Calculated properties

* Sn₃Zn₃Se₅Te in C2/m, No. 12: PET-OMAD-S (machine-learned potential) E_f -0.34 eV per atom